Computed values

With PBEsol ΔSCF on r²SCAN+rVV10 geometries, we obtain for a C atom (bonded to 3 H and N; one of 6 alike) of intact adsorbed HfCp(NMe2)3 on monoclinic HfO2(-111) hydroxylated to 2.3 bridged and 2.3 terminal OH groups/nm² (adsorbed at a surface density of 0.76 × 10¹⁴ per cm²) (remark: not checked against measurements) a C 1s core-level shift (CLS) from the C site with 3 H and one N as bonded neighbors in gas-phase Hf(C5H5)(NMe2)3 of -0.16 eV.

With r²SCAN on r²SCAN+rVV10 geometries, we obtain for a Cl atom (bonded to Ti; one of 2 alike) of intact adsorbed TiCl4 on clean Al(111) surface (adsorbed at a surface density of 0.91 × 10¹⁴ per cm²) a ground-state QTAIM charge of Cl of -0.64 e, a Q_Bader of Cl (final state, incl. core-hole charge) of -0.03 e and a core-hole-induced increase in the adsorbate's Bader electron count (overestimates CT) of 0.64.

With HSE06, we obtain for the Si vacancy (V_Si) in zircon-type hafnium orthosilicate (charge -3, spin 1/2, about Cs symmetry, nucleus: Hf with 8 O at 2.05 to 2.26 Å, 2.05 Å from the atom with the most spin) (remark: this charge is never the stable one; the isotropic part lacks core polarization) a smallest-magnitude principal value of the ¹⁷⁷Hf hyperfine tensor of -3.94 MHz, an intermediate-magnitude principal value of the ¹⁷⁷Hf hyperfine tensor of -11.4 MHz and a principal component of A(¹⁷⁷Hf) with the largest absolute value of -11.7 MHz.

With r2SCAN, we obtain for Zn on the Si site (Zn_Si) in 4H-carborundum (2b site, CN = 4 (C), d_avg = 1.89 Å) (remark: this charge state isn't settled) a zinc Bader net charge at a total defect charge of 0 of 0.88 e.

With transition-state theory on ωB97M-V//r²SCAN+rVV10 (no better than guessing on published processes), we obtain for the initial uptake of bis(cyclopentadienyl)dimethylhafnium with no inhibitor on (2×1)-reconstructed Si(100) with each dimer atom capped by a single H compared with amorphous SiO2 bearing 4.1 OH/nm² (precursor partial pressure 10 Pa) (remark: r2SCAN+rVV10 missed its lab check on sticking probabilities; first steps on ideal surfaces, not a film's selectivity; one patch of a glass that a learned potential made; the slab has a lower form; this approach missed its lab check on selectivity) a log10 of the ratio of the uptake rate on H-terminated Si to that on SiO2 at 150 °C of -13.3, a log10 of the ratio of the uptake rate on H-terminated Si to that on SiO2 at 250 °C of -11.7 and a log10 of the ratio of the uptake rate on H-terminated Si to that on SiO2 at 350 °C of -10.2.

Calculations on an In DB (neighbors: 2 P, 1 O) near the Al2O3/InP(001) interface (In-terminated InP) (0.5 Å into the InP from interface 1, the upper cation-terminated (001) face of InP against Al2O3, total charge +1, reaction: In-H + H in a bond of the channel → bare In + H2) with r²SCAN + transition-state theory with a kT/h prefactor (remark: one path at one site in one model; the bonds that change differ from those named; an end point may not be fully relaxed; not checked against measurements) yield a common logarithm of the zero-point-corrected back-reaction rate in s⁻¹ at 125 °C of -0.1 and a common logarithm of the zero-point-corrected back-reaction rate in s⁻¹ at 400 °C of 5.4.

With RPBE//rev-vdW-DF2, we obtain for the reaction Ru(CH3NC(CH3)NCH2)(Me-amd)(CO)2* → Ru(Me-amd)(CO)2* + CH3NC(CH3)NCH2* on Ru/Si-terminated CsCl-type RuSi(110) (Me-amd: N,N'-dimethylacetamidinate) an activation energy from the adsorbed reactant of 0.91 eV.

With HSE06 + transition-state theory with a kT/h prefactor, we obtain for a regular O atom near the interface of amorphous SiO2 on amorphous InGaZnO4 (4.3 Å into the amorphous InGaZnO4 from interface 2, total charge +1, reaction: O-H → H on another O, sought towards the channel's middle) (remark: one path at one site in one model; the products have a lower arrangement; not checked against measurements) a common logarithm of the zero-point-corrected back-reaction rate in s⁻¹ at 125 °C of 8.2 and a common logarithm of the zero-point-corrected back-reaction rate in s⁻¹ at 400 °C of 10.4.

Calculations on AlBr3 adsorbed on the clean Cu(111) surface (coverage 1.14 × 10¹⁴ cm⁻², molecular state) with r²SCAN+rVV10 (remark: this method missed its lab check; counts from the monomer, though the vapour can be largely dimers) yield an adsorption energy E_ads (negative = exothermic) of -2.00 eV.

Calculations on the gas-phase dissociation SnMe(CF3)⁻ → SnMe⁻ + CF3 with ωB97M-V//ωB97X-D3(BJ) (remark: not checked against measurements) yield an E_diss at 0 K of 3.17 eV.

Calculations on the reaction cyclo[CCHCHCHCHCH]* + O* → cyclo[CCCHCHCHCH]* + OH* on Rh(211) with harmonic transition-state theory on optB88-vdW//rev-vdW-DF2 (remark: the same calculation in rev-vdW-DF2 missed its lab check on barriers) yield a log10 of the forward rate constant in site⁻¹ s⁻¹ at 200 °C and unit coverages of 1.3, a log10 of the forward rate constant in site⁻¹ s⁻¹ at 300 °C and unit coverages of 3.4, a log10 of the forward rate constant in site⁻¹ s⁻¹ at 400 °C and unit coverages of 4.8 and a 300 °C reverse rate constant per site at unit coverages, log10(k/s⁻¹) of 3.3.

Calculations on gaseous AlCpH (name: (cyclopentadienyl)hydridoaluminium) with ωB97M-V//ωB97X-D3(BJ) yield an Al 3s character of the orbital vacated on vertical ionization of 38 %, an Al 3p character of the orbital vacated on vertical ionization of 31 %, a H 1s character of the orbital vacated on vertical ionization of 16 %, a C 2p character of the orbital vacated on vertical ionization of 11 %, a share of the vertical-ionization hole orbital not accounted for by the isolated atoms' occupied shells of 4 % and an rms radius of the orbital vacated by ionization without geometry relaxation of 1.9 Å.